* GdRuO3 (space group Cmcm, No. 63): HSE computed direct band gap 2.23 eV
* La2ZnNiS6 (space group P-1, No. 2): r2SCAN+rVV10 highest magnetic moment on any atom 1.36 μ_B, volume magnetization μ0M 0.00 T, FM stabilisation energy against the most favourable competing order -78 meV per magnetic atom
* SrCaTa2O6 (space group Pmc21, No. 26): r²SCAN average volume per atom 12.7 Å^3/atom
* CdMn2UO6 (space group R3, No. 146): r2SCAN+U calculated density 7.12 g/cc, formation energy ΔEcp relative to the most competing phases 28 meV atom⁻¹